First-principles data

* NbTe3 (space group Cmcm): vdW-DF3-opt2 magnetic moment 0.00 μB per atom